Calculated properties

PtSeTe (space group P3m1), neutral vacant selenium site (site 4 of 4), 36-atom simulation cell, with respect to the elemental phases by rVV10 -> defect formation enthalpy ΔHf 1.7 eV
ZnRb2Ge (space group Cmcm), neutral lithium in an interstitial position, 32-atom simulation cell, with respect to the elemental phases by N12 (remark: doubtful: it includes the strain energy of another functional's geometry) -> defect formation enthalpy ΔHf 1.1 eV
Y5Pd4Ga (space group P4/mmm), neutral Ga vacancy, 40-atom cell, from the pure elements by SG4 (remark: doubtful: it includes the strain energy of another functional's geometry) -> defect formation enthalpy ΔHf 1.8 eV
In2AuNiPd (space group P3m1), neutral gold antisite on the nickel site (next to 1 Au, 7 In and 3 Ni), 30-atom simulation cell, with respect to the elemental phases by PET-OMat-S (machine-learned potential) -> defect formation enthalpy ΔHf -0.1 eV
VNb4C2N3 (space group P3m1), neutral vacant carbon site (next to 3 Nb and 3 V), 40-atom simulation cell, with respect to the elemental phases by r2SCAN -> defect formation enthalpy ΔHf 1.6 eV
MnBaS2O8 (space group R-3), neutral copper in an interstitial position, 36-atom simulation cell, with respect to the elemental phases by HSE06 -> defect formation enthalpy ΔHf 4.6 eV
ZnCa (space group Cmcm), neutral vacant zinc site, 24-atom simulation cell, Ca-rich chemical potentials by PBEsol -> defect formation enthalpy ΔHf 0.3 eV
Cd5MgS2Te4 (space group P1), neutral vacant tellurium site (site 2 of 4), 24-atom simulation cell, with respect to the elemental phases by PBEsol -> defect formation enthalpy ΔHf 2.0 eV
Hf3S2SeTe3 (space group Cm), neutral tellurium antisite on the sulfur site (site 2 of 2), 27-atom simulation cell, with respect to the elemental phases by optB88-vdW (remark: doubtful: it includes the strain energy of another functional's geometry) -> defect formation enthalpy ΔHf 1.5 eV
HgCd6Te7 (space group R3m), neutral cadmium antisite on the tellurium site (site 2 of 7), 42-atom simulation cell, with respect to the elemental phases by r2SCAN (remark: doubtful) -> defect formation enthalpy ΔHf 3.3 eV
MnS2O6F2 (space group P-3), neutral vacant sulfur site, 33-atom simulation cell, with respect to the elemental phases by LDA (remark: doubtful: it includes the strain energy of another functional's geometry) -> defect formation enthalpy ΔHf 8.4 eV
MgZr3C2 (space group P63/mmc), neutral Mg-on-Zr antisite (6-fold site), 36-atom cell, from the pure elements by PBEsol -> defect formation enthalpy ΔHf 3.5 eV
NiZr2Si3 (space group Fmmm), neutral nickel antisite on the silicon site (site 2 of 2), 24-atom simulation cell, with respect to the elemental phases by PET-OMat-S (machine-learned potential) -> defect formation enthalpy ΔHf 0.0 eV
Nb2Ta8C5 (space group P-1), neutral vacant tantalum site (site 2 of 4), 30-atom simulation cell, with respect to the elemental phases by rev-vdW-DF2 (remark: doubtful: it includes the strain energy of another functional's geometry) -> defect formation enthalpy ΔHf 5.4 eV
Sn5Pd2Mg4 (space group P2/m), neutral vacant tin site (site 2 of 3), 33-atom simulation cell, with respect to the elemental phases by MS1 (remark: doubtful: it includes the strain energy of another functional's geometry) -> defect formation enthalpy ΔHf 0.9 eV
Al3In3Y2N8 (space group P-4), neutral indium antisite on the aluminum site (site 1 of 2), 32-atom simulation cell, with respect to the elemental phases by PBEsol -> defect formation enthalpy ΔHf 3.0 eV